First-principles data

Task: estimate the r2SCAN+rVV10 result for La3Se4 (I-43d, no. 220).
Answer: density 6.55 g/cc, E_compound − E_competing phases 6 meV per atom, atomization energy per atom 5.68 eV atom⁻¹ and N(E_F) 0.94 per eV per atom

Experimentally, Ag2SnSe3 (phase not stated) has a band gap of 0.81 eV (293 K, photoelectric measurements).
Q: What does HSE06 with spin-orbit coupling give for Ag2SnSe3 (Cc, no. 9)?
A: The computed energy band gap is 0.7 eV.

Task: estimate the HSE06 result for Sr3ZrTi2O9 (C2/m).
Answer: mean atomic volume 12 Å^3/atom

Task: estimate the PBEsol+DMFT at 600 K result for Mn4Ta2O9 (P-3c1, no. 165) (double counting: following, kelvin: 600).
Answer: minimum of the magnetic-ion character at the VBM and at the CBM (DMFT, 0 if gapless or if the gap is set by a wide band) 5 %